First-principles data

The random-alloy phase of SnSSe (Se fraction 0.75) (space group Pnma) was studied in HSE06, where its bandgap to the zone-center conduction band edge equals 1.32 eV, its band gap from the valence band maximum to the conduction band edge near k = (0, 0.49, 0.12) equals 1.37 eV and its band gap from the valence band maximum to the conduction band edge near k = (0, 0, 0.16) equals 1.45 eV.
A random alloy of LiNb0.375Ta0.625O3 (space group R3c) was studied in HSE06, where its band gap from the valence band maximum to the conduction band edge near k = (0, 0.12, 0.01) equals 5.19 eV, its band gap from the valence band maximum to the conduction band edge near k = (0.23, 0.38, 1) equals 5.23 eV, its energy gap to the conduction band edge at the zone-boundary point k = (0, 0.5, 1) equals 5.24 eV, its band gap from the valence band maximum to the conduction band edge near k = (0.26, 0.27, 0.64) equals 5.26 eV and its band gap from the valence band maximum to the conduction band edge near k = (0.23, 0.13, 0.13) equals 5.40 eV.
Within HSE06, the random-alloy phase of Cd0.375Zn0.625GeP2 (space group I-42d) is found to have an energy gap to the conduction band edge at the zone-boundary point k = (0.5, 0.5, 0) of 1.94 eV.
The random-alloy phase of Mo0.639W0.361Se2 (space group P6_3/mmc) was studied in HSE06, where its energy gap Eg (VBM → CB at K) equals 1.60 eV.
Within HSE06, a random alloy of Hf0.633Ti0.367S3 (space group P21/m) is found to have a band gap from the valence band maximum to the conduction band edge near k = (0.2, 0, −0.05) of 1.81 eV, an energy gap to the conduction band edge at the zone-boundary point k = (0.5, 0, −0.5) of 2.01 eV and an energy gap to the conduction band edge at the zone-boundary point k = (0.5, 0, 0) of 2.04 eV.
Within HSE06, the random-alloy phase of W(S0.889Se0.111)2 (space group P6_3/mmc) is found to have an energy gap Eg (VBM → CB at K) of 1.69 eV.
The random-alloy phase of In0.1Sc0.9TaO4 (space group P2/c) was studied in HSE06, where its band gap from the valence band maximum to the conduction band edge near k = (0.13, 0, 0.45) equals 5.86 eV, its band gap from the valence band maximum to the conduction band edge near k = (0.12, 0, −0.36) equals 5.87 eV, its band gap from the valence band maximum to the conduction band edge near k = (0.36, 0, 0.39) equals 5.89 eV, its band gap from the valence band maximum to the conduction band edge near k = (0.05, 0.5, −0.34) equals 5.93 eV, its band gap from the valence band maximum to the conduction band edge near k = (0.33, 0, −0.26) equals 6.13 eV and its energy gap to the conduction band edge at the zone-boundary point k = (0, 0.5, 0) equals 6.14 eV.
The random-alloy phase of Sr0.917Ca0.083Ta2O6 (space group Pnma) was studied in HSE06, where its band gap from the valence band maximum to the conduction band edge near k = (0, 0.25, 0) equals 5.16 eV.
The random-alloy phase of GaTeSe (Se fraction 0.636) (space group P6_3/mmc) was studied in HSE06, where its energy gap Eg (VBM → CB at K) equals 1.93 eV.
Within HSE06, the random-alloy phase of Mg0.625Zn0.375SiP2 (space group I-42d) is found to have a band gap from the valence band maximum to the conduction band edge near k = (0.1, 0, 1) of 2.33 eV.
Within HSE06, the random-alloy phase of MoSTe (space group P6_3/mmc) is found to have an energy gap Eg (VBM → CB at K) of 1.46 eV.
The random-alloy phase of Ga0.9In0.1TaO4 (space group P2/c) was studied in HSE06, where its band gap from the valence band maximum to the conduction band edge near k = (0.29, 0.49, 0.35) equals 5.37 eV and its energy gap to the conduction band edge at the zone-boundary point k = (0, 0.5, 0) equals 5.58 eV.
Within HSE06, the random-alloy phase of Cu2Si0.75Ge0.25Se3 (space group Cc) is found to have an energy gap to the conduction band edge at the zone-boundary point k = (0, 1, 0) of 1.34 eV.
Within HSE06, the random-alloy phase of ZnSn(As0.375P0.625)2 (space group I-42d) is found to have an energy gap to the conduction band edge at the zone-boundary point k = (0.5, 0.5, 0) of 1.66 eV.
The random-alloy phase of La3Ta0.5Sb0.5O7 (space group Cmcm) was studied in HSE06, where its band gap from the valence band maximum to the conduction band edge near k = (0, 0.31, 0) equals 5.25 eV and its band gap from the valence band maximum to the conduction band edge near k = (0.67, 0, 0) equals 5.31 eV.
Within HSE06, the random-alloy phase of ZnGe0.875Si0.125P2 (space group I-42d) is found to have an energy gap to the conduction band edge at the zone-boundary point k = (0.5, 0.5, 0) of 2.13 eV.
Within HSE06, the random-alloy phase of CdMgTe (Cd fraction 0.114) (space group F-43m) is found to have a X-point conduction-band edge relative to the top of the valence band of 3.51 eV.
A random alloy of Ba0.25Sr0.75MoO4 (space group I41/a) was studied in HSE06, where its band gap from the valence band maximum to the conduction band edge near k = (0.38, 0.36, 1) equals 5.54 eV.
A random alloy of Bi1.958La0.042S3 (space group Pnma) was studied in HSE06, where its band gap from the valence band maximum to the conduction band edge near k = (0, 0.26, 0) equals 2.19 eV.
The random-alloy phase of Ga0.933B0.067P (space group P6_3mc) was studied in HSE06, where its band gap from the valence band maximum to the conduction band edge near k = (0.45, 0, 0.33) equals 2.19 eV.
The random-alloy phase of Hf0.733Zr0.267S3 (space group P2_1/m) was studied in HSE06, where its bandgap to the zone-center conduction band edge equals 2.00 eV, its energy gap to the conduction band edge at the zone-boundary point k = (0.5, 0, 0) equals 2.32 eV and its energy gap to the conduction band edge at the zone-boundary point k = (0.5, 0, −0.5) equals 2.46 eV.
The random-alloy phase of Hf0.743Zr0.257S2 (space group P-3m1) was studied in HSE06, where its energy gap Eg (VBM → CB at M) equals 1.92 eV and its band gap from the valence band maximum to the conduction band edge near k = (0, 0.29, 0.26) equals 2.14 eV.
Within HSE06, a random alloy of SrMg2Sb1.476As0.524 (space group P-3m1) is found to have a band gap from the valence band maximum to the conduction band edge near k = (0, 0.42, 0.38) of 1.82 eV.
A random alloy of Cu2Cd0.5Zn0.5GeSe4 (space group I-42m) was studied in HSE06, where its energy gap to the conduction band edge at the zone-boundary point k = (0.5, 0.5, 0) equals 1.17 eV.
A random alloy of Ga0.111Al0.889Sb (space group F-43m) was studied in HSE06, where its L-valley energy gap measured from the VBM equals 1.80 eV and its band gap from the valence band maximum to the conduction band edge near k = (0.39, 0.39, 0.39) equals 1.90 eV.
The random-alloy phase of Bi2O2Te0.5Se0.5 (space group I4/mmm) was studied in HSE06 (remark: The cell didn't keep the structure that is given, since the atoms of one kind of site moved 0.09 Å together, so its values are those of a distorted form), where its energy gap to the conduction band edge at the zone-boundary point k = (0.5, 0.5, 0) equals 1.07 eV.
The random-alloy phase of GaPAs (As fraction 0.25) (space group P6_3mc) was studied in HSE06, where its band gap from the valence band maximum to the conduction band edge near k = (0.45, 0, 0.33) equals 2.07 eV and its energy gap Eg (VBM → CB at M) equals 2.12 eV.
A random alloy of Ga0.75Sc0.25TaO4 (space group P2/c) was studied in HSE06, where its band gap from the valence band maximum to the conduction band edge near k = (0.29, 0.49, 0.35) equals 5.45 eV, its band gap from the valence band maximum to the conduction band edge near k = (0.12, 0, 0.36) equals 5.46 eV, its energy gap to the conduction band edge at the zone-boundary point k = (0, 0.5, 0) equals 5.62 eV, its band gap from the valence band maximum to the conduction band edge near k = (0.36, 0, −0.39) equals 5.68 eV and its band gap from the valence band maximum to the conduction band edge near k = (0.05, 0.5, 0.34) equals 5.69 eV.
Within HSE06, the random-alloy phase of Lu0.1Bi0.9VO4 (space group I4_1/a) is found to have an energy gap to the conduction band edge at the zone-boundary point k = (0.5, 0, 0.5) of 3.37 eV and a bandgap to the zone-center conduction band edge of 3.60 eV.
The random-alloy phase of MgW0.65Mo0.35O4 (space group P2/c) was studied in HSE06, where its band gap from the valence band maximum to the conduction band edge near k = (0, 0.34, 0) equals 4.35 eV, its band gap from the valence band maximum to the conduction band edge near k = (0.26, 0.36, −0.25) equals 4.55 eV, its band gap from the valence band maximum to the conduction band edge near k = (0.4, 0.29, 0.11) equals 4.56 eV, its bandgap to the zone-center conduction band edge equals 4.56 eV and its band gap from the valence band maximum to the conduction band edge near k = (0.5, 0.44, 0) equals 4.59 eV.
The random-alloy phase of CuAl(Te0.625Se0.375)2 (space group I-42d) was studied in HSE06, where its band gap from the valence band maximum to the conduction band edge near k = (0.06, 0, 1) equals 2.36 eV.
The random-alloy phase of Cu3AsS2.5Se1.5 (space group I-42m) was studied in HSE06, where its energy gap to the conduction band edge at the zone-boundary point k = (0.5, 0.5, 0.5) equals 0.66 eV.